Calculated properties

Compound, Symmetry, Case, Theory, Result
sodium germanide, "P21/c, monoclinic", -, DFT (r2SCAN), ⟨q_Bader⟩(Na) 0.81 e; ⟨q_Bader⟩(Ge) -0.81 e
BaCoOsO6, "P312, trigonal", -, r2SCAN+U, basal-plane hole effective mass 11 m₀; effective hole mass along the crystallographic c axis 14 m₀
CaMgTi2O6, "C2/c, monoclinic", -, DFT (r2SCAN), hole effective mass at 22° from [10−1] 2.7 m₀; hole effective mass at 12° from [101] 5.1 m₀; hole effective mass along [010] 6.5 m₀
Ag4TeS, C2/c, -, DFT (r2SCAN), electron occupation of the 4d subshell per silver atom 9.9; DOS-weighted average of E − E_F over occupied Ag 4d states -4.45 eV; electron occupation of the 5s subshell per tellurium atom 1.9; DOS-weighted average of E − E_F over occupied Te 5s states -11.88 eV; electron occupation of the 5p subshell per tellurium atom 4.8; DOS-weighted average of E − E_F over occupied Te 5p states -3.28 eV
TlMnGaSe3, "P21/m, monoclinic", -, r2SCAN+rVV10, net magnetic moment μ 0.00 μ_B/atom
Ca2MnPaO6, "P21/c, monoclinic", -, r2SCAN+U, critical temperature for antiferromagnetic order 5.5 K; T_MFA 8.7 K; θ_CW -5.8 K; magnon bandwidth W 1.5 meV; largest spin-wave velocity 0.78 km/s
Rh4PdZn5, "P4/mmm, tetragonal", -, DFT (r2SCAN), hyperbolic window width 0.00 eV; interband ε_2 averaged over 800–2500 nm 21
CsCrSnSe4, "Pm, monoclinic", -, r2SCAN+rVV10, conduction-band density-of-states effective mass 0.90 m₀; conduction-band effective DOS at 300 K 2.1e+19 cm^-3; ΔE to next CB (same spin) 1.11 eV; effective mass of holes 1.0 m₀; hole density-of-states effective mass 3.6 m₀; 300 K effective density of valence-band states N_V 1.7e+20 cm^-3
C13H16O, Cc, -, r2SCAN+rVV10, E_above_hull 136 meV per atom; atomization energy per atom 4.80 eV atom⁻¹; density 1.28 g cm⁻³
arsenic nitride, "C2/m, monoclinic", -, r2SCAN+rVV10, shortest N–N distance 1.09 Å; shortest As–As distance 2.47 Å
WNi6Cu, P4/mmm, -, DFT (r2SCAN), V/N 11.1 Å^3/atom
Tl2CaPbO6, "R3, rhombohedral", -, DFT (r2SCAN), m_e* in the ab plane 0.20 m₀; effective electron mass in the c direction 0.22 m₀
Hf4GaC2P, "P-6m2, hexagonal", -, DFT (r2SCAN), bulk modulus 166 GPa
YCuSnSe2S, Cmcm, 119Sn Mössbauer spectrum, DFT (r2SCAN), Sn isomer shift relative to CaSnO3 or SnO2 4.01 mm/s; tin quadrupole splitting Δ 0.35 mm/s; V_zz at the Sn nucleus -4.24 ×10²¹ V/m²; Sn quadrupolar asymmetry parameter η_Q 0.15
CaPt2In2, "P21/m, monoclinic", -, DFT (r2SCAN), average Bader volume of Ca 14.6 Å³; average Bader volume of Pt 28.0 Å³; average Bader volume of In 20.9 Å³
TlAgTeF6, "P3, trigonal", -, DFT (r2SCAN), V_zz at the Tl nucleus -1.64 ×10²¹ V/m²; Tl quadrupolar asymmetry parameter η_Q 0.00; V_zz at the Ag nucleus 11.3 ×10²¹ V/m²; Ag quadrupolar asymmetry parameter η_Q 0.00; V_zz at the Te nucleus -30.9 ×10²¹ V/m²; Te quadrupolar asymmetry parameter η_Q 0.00
MgMnP, P4/nmm, -, DFT (r2SCAN), resistivity–mean free path product along the worst axis 56.3 ×10⁻¹⁶ Ω m²
K2SrNb6Cl18, "R-3, rhombohedral", -, DFT (r2SCAN), linear pressure coefficient of E_g -4.5 meV/GPa; theoretical derivative of the band gap with respect to ln V 0.11 eV; theoretical volume deformation potential of the minimum direct band gap -0.07 eV; bulk modulus 23.7 GPa
MoSe4Cl, "P-1, triclinic", -, r2SCAN+rVV10, average Bader volume of Mo 13.0 Å³; average Bader volume of Se 25.8 Å³; average Bader volume of Cl 28.7 Å³
La3IrBiO, "P21/m, monoclinic", -, r2SCAN+rVV10, interband contribution to ε_2 at 0.5 eV 2.4; interband contribution to ε_2 at 0.75 eV 11; interband contribution to ε_2 at 1 eV 14; interband contribution to ε_2 at 1.25 eV 10; interband contribution to ε_2 at 1.5 eV 13; interband contribution to ε_2 at 2 eV 13
Zr4TiTe8, "C2/m, monoclinic", -, r2SCAN+rVV10, total DOS at the Fermi energy calculated with SOC 0.43 per eV per atom
Ba2RuRhGa6, "Immm, orthorhombic", -, DFT (r2SCAN), V_zz at the Ba nucleus 2.25 ×10²¹ V/m²; Ba quadrupolar asymmetry parameter η_Q 0.88; absolute value of the nuclear quadrupole coupling constant of barium 12.8 MHz; highest-frequency Ba NQR line 7.21 MHz; V_zz at the Ru nucleus -4.77 ×10²¹ V/m²; Ru quadrupolar asymmetry parameter η_Q 0.77
Y3NiSn5, P-62m, -, DFT (r2SCAN), interband contribution to ε_2 at 3 eV 15; interband contribution to ε_2 at 5 eV 6.6
Sr4InGa2, "R-3m, rhombohedral", -, DFT (r2SCAN), L* 82; redness (a*) 0.00; CIELAB yellow-blue coordinate b* -1; C* (CIELAB color) 1
Rb2ScSe3, "Cmcm, orthorhombic", -, r2SCAN+rVV10, absolute value of the nuclear quadrupole coupling constant of scandium 10.9 MHz; highest-frequency Sc NQR line 2.33 MHz
magnesium indium telluride, "R-3m, rhombohedral", -, r2SCAN+rVV10 shifted to the HSE06 gap, "ordinary refractive index at 589 nm 3.02; n (E ∥ c, λ = 589 nm) 3.62"
CsCuICl6, "P1, triclinic", -, r2SCAN+rVV10, magnetization 0.043 T
MgCrP4O12, C2/c, -, r2SCAN+U, V_zz at the Mg nucleus 1.90 ×10²¹ V/m²; Mg quadrupolar asymmetry parameter η_Q 0.22; absolute value of the nuclear quadrupole coupling constant of magnesium 9.16 MHz; highest-frequency Mg NQR line 2.72 MHz; V_zz at the Cr nucleus -7.18 ×10²¹ V/m²; Cr quadrupolar asymmetry parameter η_Q 0.24
Y6InSi2, "Immm, orthorhombic", -, DFT (r2SCAN), ω_p 1.34 eV; root-mean-square Fermi velocity 1.76 ×10⁵ m/s; figure of merit ρ_0λ 51.5 ×10⁻¹⁶ Ω m²; smallest intraband plasma frequency 1.32 eV; largest intraband plasma frequency 1.37 eV; figure of merit ρλ along the optimal transport axis 49.4 ×10⁻¹⁶ Ω m²
KSrMoF6, "P-31c, trigonal", -, r2SCAN+U, Mo–F nearest-neighbor distance 2.07 Å; Sr–F nearest-neighbor distance 2.43 Å; K–F nearest-neighbor distance 2.64 Å
Na4ZnCr3O8, "R-3m, rhombohedral", -, r2SCAN+U, "ħω_p (intraband, unscreened) 0.96 eV; minimum unscreened ħω_p over polarizations 0.60 eV; lowest plasmon energy 9.22 eV; percentage of solar radiation absorbed by an opaque slab 88 %; visible transmittance T_vis at a film thickness of 10 nm 95 %; hyperbolic window width 0.01 eV"
Pd5InAl, "P4/mmm, tetragonal", -, DFT (r2SCAN), shear modulus G 44.3 GPa; tensile modulus 121 GPa; Poisson's ratio 0.37; density 9.95 g cm⁻³; bulk modulus 150 GPa; universal anisotropy index A^U 0.60